Simulation summary

Crystal, System, Functional, Remark, Average length of the bonds undergoing the stretching vibration [Å]
hydroxylated (101) face of α-cristobalite SiO2 with 4.9 OH nm⁻² present as single silanols, "band of the antisymmetric C-H stretch of CH3 bonded to N (the lower in wavenumber of 2 such; 6 modes per cell) at the reacting site after the step Ge-O-H* + Hf(NMe2)4 → Ge-O-Hf(NMe2)3* + HNMe2 (earlier: GeCl4 binds at O-H and loses Cl as HCl, then H2O replaces the grafted group's Cl with OH, releasing HCl (three times)), cell area 1.6 nm²", GGA-PBEsol, the product may have lower forms, 1.111